We ran PBEsol ΔSCF on r²SCAN+rVV10 geometries on an O atom (bonded to H and O; donating an H bond to O) of intact adsorbed H2O2 on hydroxylated monoclinic HfO2(-111), with 2.3 terminal OH and 2.3 bridging OH per nm² (coverage 0.76 per nm²) (remark: its lab check passed, but had no case like this; less sure, as electrons probably drifted into a level that the hole pulls down) and found that its BE(O 1s) relative to E_vac of the surface prior to adsorption (single-line experimental calibration) is 538.38 eV and its O 1s binding energy shift relative to the substrate peak is 3.04 eV.
We ran r²SCAN ΔSCF on r²SCAN+rVV10 geometries on a surface O atom (bonded to Si, and to Mo of the adsorbate; level with the adsorbate-free surface's top heavy atom; one of 2 alike) beside the adsorbed product of the step O-H* + O-MoO2Cl* → (O)2MoO2* + HCl (earlier: MoO2Cl2 binds at O-H and loses Cl as HCl) on dimerized Si(100) (2×1) fully covered by OH/H pairs, one per dimer, with the OH groups in line along one side of the row (at a coverage of 0.85/nm²) (remark: its lab check passed, but had no case like this; the product may have lower forms; less sure, as electrons probably drifted into a level that the hole pulls down) and found that its BE(O 1s) relative to E_vac of the surface prior to adsorption (single-line experimental calibration) is 535.76 eV.
We ran HSE06 ΔSCF on r²SCAN+rVV10 geometries on a surface O atom (bonded to 2 Ta, and to Hf of the adsorbate; 1.9 Å below the adsorbate-free surface's top heavy atom) beside the adsorbed product of the step O-HfCl3* + H2O → O-HfCl2(OH)* + HCl (earlier: HfCl4 binds at O-H and loses Cl as HCl) on amorphous Ta2O5 surface at a coverage of 4.7 OH per nm² (at a coverage of 0.79/nm²) (remark: its lab check passed, but had no case like this; one small patch, and a learned potential made the glass; the surface is metastable, as it has a lower form; the product may have lower forms) and found that its BE(O 1s) relative to E_vac of the surface prior to adsorption (single-line experimental calibration) is 535.37 eV and its O 1s binding energy shift relative to the substrate peak is 0.06 eV.
When a surface O atom (bonded to 2 Zr, and to Al of the adsorbate; 0.1 Å above the adsorbate-free surface's top heavy atom; one of 2 alike) beside reacted AlCl3 (split into AlCl2 (on O and Zr) and Cl (on Zr)) on bare monoclinic ZrO2(-111) (coverage 0.75 per nm²) is calculated with PBEsol ΔSCF on r²SCAN+rVV10 geometries (remark: its lab check passed, but had no case like this; other products may be lower), the BE(O 1s) relative to E_vac of the surface prior to adsorption (single-line experimental calibration) is 535.54 eV and the O 1s binding energy shift relative to the substrate peak is 0.20 eV.
We ran HSE06 ΔSCF on r²SCAN+rVV10 geometries on a surface O atom (bonded to 2 Al, and to Hf of the adsorbate; level with the adsorbate-free surface's top heavy atom; one of 3 alike) beside the adsorbed product of the step O-H* + (O)2Hf(NEtMe)2* → (O)3Hf(NEtMe)* + HNEtMe (earlier: Hf(NEtMe)4 binds at O-H and loses NEtMe as HNEtMe, then the grafted group loses NEtMe as HNEtMe to another O-H) on hydroxylated α-Al2O3(0001) surface with 15.3 bridging OH groups per nm² (at a coverage of 0.73/nm²) (remark: its lab check passed, but had no case like this; the product may have lower forms) and found that its BE(O 1s) relative to E_vac of the surface prior to adsorption (single-line experimental calibration) is 534.17 eV and its O 1s binding energy shift relative to the substrate peak is 0.02 eV.
When the mean line of the regular O atoms inside the amorphous HfO2 in a stack of HfO2 on In-terminated InAs(001) is calculated with PBEsol ΔSCF on HSE06 geometries (remark: one small model of the interface), the oxygen 1s core-electron binding energy (ref. InAs VBM, single-line experimental calibration) is 530.26 eV.
When an O atom (bonded to 1 Si at 1.66 Å and 2 Mo at 2.11 to 2.29 Å; 1.7 Å into the amorphous SiO2 from the electrode's outer plane) in a stack of a-SiO2 between two Mo(110) contacts (1.8 extra O/nm²) is calculated with LAK ΔSCF on r²SCAN geometries (remark: atoms' shifts narrowly missed their lab check; one small model of the interface; the stack has a lower, rebuilt form; the oxide's binding energies are probably too high), the Fermi-level-referenced O 1s binding energy (calibrated with one measured line) is 530.39 eV.
When an O atom (in ClMoO2; bonded to Mo; one of 2 alike) of the adsorbed product of the step Ge-H* + MoO2Cl2 → Ge-MoO2Cl* + HCl on germanium (100) surface in the 2×1 reconstruction with one hydrogen atom bonded to each dimer atom (at a coverage of 0.78/nm²) is calculated with PBEsol ΔSCF on r²SCAN+rVV10 geometries (remark: its lab check passed, but had no case like this; the product may have lower forms; less sure, as electrons probably drifted into a level that the hole pulls down), the BE(O 1s) relative to E_vac of the surface prior to adsorption (single-line experimental calibration) is 535.13 eV.